We ran DD-r2SCAN on P on the N site (P_N) in AlN (spin-polarized, total moment 1 μB at charge state +1 and 0 μB at charge state 0) (remark: such values missed their lab check) and found that its ΔE_rel at q = +1, initial geometry q = 0 is 0.75 eV, its Huang–Rhys S of the final charge state +1 after a vertical transition at the geometry of charge state 0 is 15, its 1D effective phonon energy ħΩ, charge +1, +1/0 CCD is 42 meV, its ΔE_rel at q = 0, initial geometry q = +1 is 0.92 eV, its Huang–Rhys S of the final charge state 0 after a vertical transition at the geometry of charge state +1 is 15 and its 1D effective phonon energy ħΩ, charge 0, +1/0 CCD is 54 meV. When Si on C's site next to interstitial H in C (Fd-3m) (net spin 1 μB at charge 0 and 0 μB at charge -1, in a metastable form at charge 0) is calculated with DD-r2SCAN (remark: the pair isn't bound at some charges; such values missed their lab check), the ΔE_rel at q = 0, initial geometry q = -1 is 0.41 eV, the Huang–Rhys S of the final charge state 0 after a vertical transition at the geometry of charge state -1 is 5.1, the 1D effective phonon energy ħΩ, charge 0, 0/-1 CCD is 80 meV, the ΔE_rel at q = -1, initial geometry q = 0 is 0.40 eV, the Huang–Rhys S of the final charge state -1 after a vertical transition at the geometry of charge state 0 is 4.5 and the 1D effective phonon energy ħΩ, charge -1, 0/-1 CCD is 88 meV. We ran DD-r2SCAN on Au on Si's site in zinc-blende SiGe (F-43m) (an ordered alloy, net spin 1 μB at charge 0 and 0 μB at charge -1) (remark: the spin is unsure; such values missed their lab check) and found that its ΔE_rel at q = 0, initial geometry q = -1 is 0.09 eV, its Huang–Rhys S of the final charge state 0 after a vertical transition at the geometry of charge state -1 is 6.5, its 1D effective phonon energy ħΩ, charge 0, 0/-1 CCD is 14 meV, its ΔE_rel at q = -1, initial geometry q = 0 is 0.10 eV, its Huang–Rhys S of the final charge state -1 after a vertical transition at the geometry of charge state 0 is 7.2 and its 1D effective phonon energy ħΩ, charge -1, 0/-1 CCD is 14 meV. We ran r²SCAN on Os on the In site (Os_In) in bixbyite In2O3 (6-fold O-coordinated In site, mean distance 2.18 Å, total magnetic moment 3 μB for q = +2 and 2 μB for q = +1) (remark: from an extrapolated curve; such values missed their lab check) and found that its ΔE_rel at q = +1, initial geometry q = +2 is 0.57 eV and its Huang–Rhys S of the final charge state +1 after a vertical transition at the geometry of charge state +2 is 12. We ran HSE on Sc on Si's site next to a vacancy of Si in 4H-SiC (P63mc) (on the quasi-cubic site of Si and the quasi-cubic site of Si, net spin 1 μB at charge 0 and 2 μB at charge -1) (remark: the same atoms are lower as another defect; the spin is unsure; may be a broken-symmetry spin state; such values missed their lab check) and found that its ΔE_rel at q = 0, initial geometry q = -1 is 0.44 eV, its Huang–Rhys S of the final charge state 0 after a vertical transition at the geometry of charge state -1 is 6.5, its 1D effective phonon energy ħΩ, charge 0, 0/-1 CCD is 60 meV, its ΔE_rel at q = -1, initial geometry q = 0 is 0.37 eV, its Huang–Rhys S of the final charge state -1 after a vertical transition at the geometry of charge state 0 is 5.9 and its 1D effective phonon energy ħΩ, charge -1, 0/-1 CCD is 54 meV. When a pair made of a Ni interstitial and Sn on a lattice site (Ni_i–Sn_Si) in Si (spin-polarized, total moment 1 μB at charge state +1 and 0 μB at charge state 0) is calculated with DD-r2SCAN (remark: the pair isn't bound at some charges; such values missed their lab check), the ΔE_rel at q = +1, initial geometry q = 0 is 0.08 eV, the Huang–Rhys S of the final charge state +1 after a vertical transition at the geometry of charge state 0 is 5.1, the 1D effective phonon energy ħΩ, charge +1, +1/0 CCD is 15 meV, the ΔE_rel at q = 0, initial geometry q = +1 is 0.08 eV, the Huang–Rhys S of the final charge state 0 after a vertical transition at the geometry of charge state +1 is 5.2 and the 1D effective phonon energy ħΩ, charge 0, +1/0 CCD is 15 meV. When Cr on the Zn site (Cr_Zn) in ZnO (spin-polarized, total moment 2 μB at charge state +2 and 3 μB at charge state +1) is calculated with HISS (remark: such values missed their lab check), the ΔE_rel at q = +2, initial geometry q = +1 is 1.38 eV, the Huang–Rhys S of the final charge state +2 after a vertical transition at the geometry of charge state +1 is 27, the 1D effective phonon energy ħΩ, charge +2, +2/+1 CCD is 48 meV, the ΔE_rel at q = +1, initial geometry q = +2 is 1.49 eV, the Huang–Rhys S of the final charge state +1 after a vertical transition at the geometry of charge state +2 is 31 and the 1D effective phonon energy ħΩ, charge +1, +2/+1 CCD is 46 meV. We ran HSE on a pair made of a missing Zn atom and Al on the Ga site (V_Zn–Al_Ga) in InGaZnO4 (P2/m) (ordered cation arrangement, net magnetization 1 μB (q = -1), 0 μB (q = -2)) (remark: one charge is never the lowest (negative U); such values missed their lab check) and found that its ΔE_rel at q = -1, initial geometry q = -2 is 0.75 eV, its Huang–Rhys S of the final charge state -1 after a vertical transition at the geometry of charge state -2 is 26, its 1D effective phonon energy ħΩ, charge -1, -1/-2 CCD is 22 meV, its ΔE_rel at q = -2, initial geometry q = -1 is 1.41 eV, its Huang–Rhys S of the final charge state -2 after a vertical transition at the geometry of charge state -1 is 41 and its 1D effective phonon energy ħΩ, charge -2, -1/-2 CCD is 31 meV. When a pair made of a missing Ga atom and Mg on the Ga site (V_Ga–Mg_Ga) in GaN (spin-polarized, total moment 3 μB at charge state -1 and 2 μB at charge state -2) is calculated with DD-r2SCAN (remark: the spin is unsure; the pair isn't bound at some charges; such values missed their lab check), the ΔE_rel at q = -1, initial geometry q = -2 is 0.52 eV, the Huang–Rhys S of the final charge state -1 after a vertical transition at the geometry of charge state -2 is 12, the 1D effective phonon energy ħΩ, charge -1, -1/-2 CCD is 35 meV, the ΔE_rel at q = -2, initial geometry q = -1 is 0.61 eV, the Huang–Rhys S of the final charge state -2 after a vertical transition at the geometry of charge state -1 is 14 and the 1D effective phonon energy ħΩ, charge -2, -1/-2 CCD is 37 meV. When As on the O site (As_O) in baddeleyite (ZrO2) (4-fold Zr-coordinated O site, mean distance 2.21 Å, total magnetic moment 1 μB for q = +4 and 0 μB for q = +3) is calculated with DD-r2SCAN (remark: it has rearranged away from the named sites; one charge is never the lowest (negative U); such values missed their lab check), the ΔE_rel at q = +4, initial geometry q = +3 is 0.88 eV, the Huang–Rhys S of the final charge state +4 after a vertical transition at the geometry of charge state +3 is 20, the 1D effective phonon energy ħΩ, charge +4, +4/+3 CCD is 36 meV, the ΔE_rel at q = +3, initial geometry q = +4 is 0.90 eV, the Huang–Rhys S of the final charge state +3 after a vertical transition at the geometry of charge state +4 is 20 and the 1D effective phonon energy ħΩ, charge +3, +4/+3 CCD is 37 meV. When Os on the Ti site (Os_Ti) in rutile (TiO2) (spin-polarized, total moment 0 μB at charge state +4 and 1 μB at charge state +3) is calculated with r²SCAN (remark: an unsure charge correction; depends on the cell's size; such values missed their lab check), the ΔE_rel at q = +4, initial geometry q = +3 is 0.65 eV, the Huang–Rhys S of the final charge state +4 after a vertical transition at the geometry of charge state +3 is 10, the 1D effective phonon energy ħΩ, charge +4, +4/+3 CCD is 52 meV, the ΔE_rel at q = +3, initial geometry q = +4 is 0.70 eV, the Huang–Rhys S of the final charge state +3 after a vertical transition at the geometry of charge state +4 is 11 and the 1D effective phonon energy ħΩ, charge +3, +4/+3 CCD is 52 meV. We ran HSE on a pair made of a missing O atom and N on the O site (V_O–N_O) in monoclinic HfO2 (on O bonded to 4 Hf at 2.20 Å on average and O bonded to 4 Hf at 2.20 Å on average, magnetization 1 μB per cell at charge 0 and 0 μB per cell at charge -1, not the lowest-energy form at charge 0) (remark: such values missed their lab check) and found that its ΔE_rel at q = 0, initial geometry q = -1 is 0.97 eV, its Huang–Rhys S of the final charge state 0 after a vertical transition at the geometry of charge state -1 is 29, its 1D effective phonon energy ħΩ, charge 0, 0/-1 CCD is 27 meV, its ΔE_rel at q = -1, initial geometry q = 0 is 0.95 eV, its Huang–Rhys S of the final charge state -1 after a vertical transition at the geometry of charge state 0 is 28 and its 1D effective phonon energy ħΩ, charge -1, 0/-1 CCD is 27 meV. We ran HISS on Hg on the Al site (Hg_Al) in alpha-Al2O3 (spin-polarized, total moment 2 μB at charge state +1 and 1 μB at charge state 0) (remark: such values missed their lab check) and found that its ΔE_rel at q = +1, initial geometry q = 0 is 1.07 eV, its Huang–Rhys S of the final charge state +1 after a vertical transition at the geometry of charge state 0 is 22, its 1D effective phonon energy ħΩ, charge +1, +1/0 CCD is 38 meV, its ΔE_rel at q = 0, initial geometry q = +1 is 1.17 eV, its Huang–Rhys S of the final charge state 0 after a vertical transition at the geometry of charge state +1 is 24 and its 1D effective phonon energy ħΩ, charge 0, +1/0 CCD is 38 meV. When a pair made of Ti on the Si site and C on the Si site (Ti_Si–C_Si) in beta-Si3N4 (P63/m) (M_tot = 1 μ_B at q = -1, M_tot = 0 μ_B at q = -2, metastable state at q = -2) is calculated with HISS (remark: it has rearranged away from the named sites; a lower electronic state was found; such values missed their lab check), the ΔE_rel at q = -1, initial geometry q = -2 is 2.34 eV and the ΔE_rel at q = -2, initial geometry q = -1 is 1.63 eV. When Cu on the Al site (Cu_Al) in rhombohedral perovskite LaAlO3 (spin-polarized, total moment 1 μB at charge state +1 and 2 μB at charge state 0) is calculated with HSE (remark: from an extrapolated curve; such values missed their lab check), the ΔE_rel at q = +1, initial geometry q = 0 is 0.74 eV and the Huang–Rhys S of the final charge state +1 after a vertical transition at the geometry of charge state 0 is 17. We ran DD-r2SCAN on a pair made of a missing O atom and La on the Zr site (V_O–La_Zr) in HfZrO4 (Pc) (on the O sublattice with 1 Hf and 2 Zr neighbours, average bond length 2.11 Å, total magnetization 1 μB for q = -2 and 0 μB for q = -3) (remark: one charge is never the lowest (negative U); such values missed their lab check) and found that its ΔE_rel at q = -2, initial geometry q = -3 is 0.83 eV, its Huang–Rhys S of the final charge state -2 after a vertical transition at the geometry of charge state -3 is 26, its 1D effective phonon energy ħΩ, charge -2, -2/-3 CCD is 24 meV, its ΔE_rel at q = -3, initial geometry q = -2 is 0.75 eV, its Huang–Rhys S of the final charge state -3 after a vertical transition at the geometry of charge state -2 is 22 and its 1D effective phonon energy ħΩ, charge -3, -2/-3 CCD is 24 meV. We ran DD-RSH-CAM on Ir on the Ga site (Ir_Ga) in Ga7AlAs8 (F-43m) (atomically ordered alloy, substitution at the 4a Wyckoff site, 4 neighbouring As atoms, average site–As distance 2.46 Å) (remark: unreliable, as a larger cell changes the relaxation energy greatly) and found that its Franck-Condon shift d_FC for capture of a hole by a center of charge -1 is 0.13 eV and its ⟨ħω⟩ (h⁺ capture, initial q = -1) is 24 meV. When Ti on Zn's site in zinc-blende ZnSe (F-43m) (net spin 1 μB at charge +1 and 2 μB at charge 0) is calculated with HISS (remark: such values missed their lab check), the ΔE_rel at q = +1, initial geometry q = 0 is 0.36 eV, the Huang–Rhys S of the final charge state +1 after a vertical transition at the geometry of charge state 0 is 16, the 1D effective phonon energy ħΩ, charge +1, +1/0 CCD is 22 meV, the ΔE_rel at q = 0, initial geometry q = +1 is 0.37 eV, the Huang–Rhys S of the final charge state 0 after a vertical transition at the geometry of charge state +1 is 16 and the 1D effective phonon energy ħΩ, charge 0, +1/0 CCD is 22 meV. When a pair made of a missing O atom and Be on the Ga site (V_O–Be_Ga) in beta-Ga2O3 (C2/m) (Ga site: 6-fold O coordination, mean distance 2.00 Å, O site: 3-fold Ga coordination, mean distance 1.87 Å, net moment 1 μB (q = 0) and 0 μB (q = -1), metastable geometry for q = 0) is calculated with r²SCAN (remark: one charge is never the lowest (negative U); such values missed their lab check), the ΔE_rel at q = 0, initial geometry q = -1 is 1.08 eV, the Huang–Rhys S of the final charge state 0 after a vertical transition at the geometry of charge state -1 is 34, the 1D effective phonon energy ħΩ, charge 0, 0/-1 CCD is 26 meV, the ΔE_rel at q = -1, initial geometry q = 0 is 1.28 eV, the Huang–Rhys S of the final charge state -1 after a vertical transition at the geometry of charge state 0 is 33 and the 1D effective phonon energy ħΩ, charge -1, 0/-1 CCD is 33 meV. When F on the O site (F_O) in cubic Y2O3 (Ia-3) (spin-polarized, total moment 0 μB at charge state +1 and 1 μB at charge state 0) is calculated with HSE (remark: such values missed their lab check), the ΔE_rel at q = +1, initial geometry q = 0 is 1.38 eV, the Huang–Rhys S of the final charge state +1 after a vertical transition at the geometry of charge state 0 is 37, the 1D effective phonon energy ħΩ, charge +1, +1/0 CCD is 33 meV and the 1D effective phonon energy ħΩ, charge 0, +1/0 CCD is 33 meV. When a Ni interstitial (Ni_i) in In4AsP3 (P-43m) (chemically ordered alloy) is calculated with DD-RSH-CAM (remark: a lower state may be missing; unreliable, as a larger cell changes the relaxation energy greatly; this method missed its lab check on levels), the Franck-Condon shift d_FC for capture of a hole by a center of charge +1 is 0.22 eV and the ⟨ħω⟩ (h⁺ capture, initial q = +1) is 25 meV. We ran r²SCAN on a vacancy of Sn in rutile SnO2 (P42/mnm) (net spin 0 μB at charge 0 and 1 μB at charge -1, in a metastable form at charge 0) (remark: the same atoms are lower as another defect; a lower electronic state was found; from an extrapolated curve; such values missed their lab check) and found that its ΔE_rel at q = -1, initial geometry q = 0 is 3.09 eV. We ran DD-r2SCAN on a missing O atom (V_O) in bromellite (BeO) (spin-polarized, total moment 0 μB at charge state -2 and 1 μB at charge state -3) (remark: a lower electronic state was found; one charge is never the lowest (negative U); such values missed their lab check) and found that its ΔE_rel at q = -2, initial geometry q = -3 is 2.33 eV and its ΔE_rel at q = -3, initial geometry q = -2 is 1.50 eV. When a pair made of a missing As atom and Sn on the Ga site (V_As–Sn_Ga) in GaAs (spin-polarized, total moment 0 μB at charge state +2 and 1 μB at charge state +1) is calculated with r²SCAN (remark: one charge is never the lowest (negative U); such values missed their lab check), the ΔE_rel at q = +2, initial geometry q = +1 is 0.33 eV, the Huang–Rhys S of the final charge state +2 after a vertical transition at the geometry of charge state +1 is 29, the 1D effective phonon energy ħΩ, charge +2, +2/+1 CCD is 11 meV, the ΔE_rel at q = +1, initial geometry q = +2 is 0.46 eV, the Huang–Rhys S of the final charge state +1 after a vertical transition at the geometry of charge state +2 is 35 and the 1D effective phonon energy ħΩ, charge +1, +2/+1 CCD is 13 meV. When Cl on the S site (Cl_S) in molybdenite (MoS2) (P63/mmc) (spin-polarized, total moment 0 μB at charge state +1 and 1 μB at charge state 0) is calculated with DD-r2SCAN (remark: such values missed their lab check), the ΔE_rel at q = +1, initial geometry q = 0 is 0.27 eV, the Huang–Rhys S of the final charge state +1 after a vertical transition at the geometry of charge state 0 is 8.6, the 1D effective phonon energy ħΩ, charge +1, +1/0 CCD is 32 meV, the ΔE_rel at q = 0, initial geometry q = +1 is 0.13 eV, the Huang–Rhys S of the final charge state 0 after a vertical transition at the geometry of charge state +1 is 6.9 and the 1D effective phonon energy ħΩ, charge 0, +1/0 CCD is 19 meV. We ran HISS on N on O's site in hexagonal La2O3 (P-3m1) (net spin 1 μB at charge +4 and 2 μB at charge +3, in a metastable form at charge +4) (remark: may be a broken-symmetry spin state; one charge is never the lowest (negative U); such values missed their lab check) and found that its ΔE_rel at q = +4, initial geometry q = +3 is 1.10 eV, its Huang–Rhys S of the final charge state +4 after a vertical transition at the geometry of charge state +3 is 40, its 1D effective phonon energy ħΩ, charge +4, +4/+3 CCD is 22 meV, its ΔE_rel at q = +3, initial geometry q = +4 is 1.16 eV, its Huang–Rhys S of the final charge state +3 after a vertical transition at the geometry of charge state +4 is 41 and its 1D effective phonon energy ħΩ, charge +3, +4/+3 CCD is 23 meV. We ran HSE on a H interstitial (H_i) in cubic BAs (F-43m) (M_tot = 1 μ_B at q = 0, M_tot = 0 μ_B at q = -1, metastable state at q = 0) (remark: such values missed their lab check) and found that its ΔE_rel at q = 0, initial geometry q = -1 is 0.22 eV, its Huang–Rhys S of the final charge state 0 after a vertical transition at the geometry of charge state -1 is 7.8, its 1D effective phonon energy ħΩ, charge 0, 0/-1 CCD is 29 meV, its ΔE_rel at q = -1, initial geometry q = 0 is 0.47 eV, its Huang–Rhys S of the final charge state -1 after a vertical transition at the geometry of charge state 0 is 13 and its 1D effective phonon energy ħΩ, charge -1, 0/-1 CCD is 36 meV. We ran HISS on Ag on the Zn site (Ag_Zn) in zinc-blende ZnS (spin-polarized, total moment 2 μB at charge state +1 and 1 μB at charge state 0) (remark: from an extrapolated curve; such values missed their lab check) and found that its ΔE_rel at q = +1, initial geometry q = 0 is 0.21 eV and its Huang–Rhys S of the final charge state +1 after a vertical transition at the geometry of charge state 0 is 10. When a B-on-N antisite defect (B_N) in BN (F-43m) (spin-polarized, total moment 1 μB at charge state -1 and 0 μB at charge state -2) is calculated with r²SCAN (remark: such values missed their lab check), the ΔE_rel at q = -1, initial geometry q = -2 is 0.71 eV, the Huang–Rhys S of the final charge state -1 after a vertical transition at the geometry of charge state -2 is 5.7, the 1D effective phonon energy ħΩ, charge -1, -1/-2 CCD is 116 meV, the ΔE_rel at q = -2, initial geometry q = -1 is 0.77 eV, the Huang–Rhys S of the final charge state -2 after a vertical transition at the geometry of charge state -1 is 5.9 and the 1D effective phonon energy ħΩ, charge -2, -1/-2 CCD is 126 meV.